DFT results

Q: What does r²SCAN molecular dynamics give for the recoil ejection of SiF from the surface of Si(111), with one H on each top Si atom, then modified (H replaced by F: 0.9 per nm²) (kick along the outward normal to the group SiF as a whole, which has 3 Si-Si bonds to the surface and whose Si lies 1.63 Å below the highest atom, 1.15 nm² cell at 0 K, one trajectory after a recoil of 8.119 eV)?
A: The kinetic energy of the SiF along the normal (at 119.8 fs) is 0.69 eV.